Simulation summary

Compound & System & Functional & Remark & Out-of-plane polar cation-anion offset in cation plane 2 [Å] & Out-of-plane polar cation-anion offset in cation plane 3 [Å] & Out-of-plane polar cation-anion offset in cation plane 4 [Å] & Out-of-plane polar cation-anion offset in cation plane 5 [Å] & Out-of-plane polar cation-anion offset in cation plane 6 [Å] & Out-of-plane polar cation-anion offset in cation plane 7 [Å] \\
\hline
short-circuited TaN(111)/Hf₀.₅Zr₀.₅O₂(001)/TaN(111) capacitor with a polar Pca2_1 film and Ta-terminated electrodes & 8 cation planes thick, ordered alloy, rock-salt TaN strained to fit the film, abrupt single-domain model, polarization counted from cubic fluorite, with 1/2 O added for each outermost cation at its top interface, polarized toward the top interface, planes counted from the interface that the polarization points away from & r²SCAN+rVV10 & not checked against measurements; an electrode reconstructed & 0.28 & 0.29 & 0.29 & 0.29 & 0.29 & 0.29 \\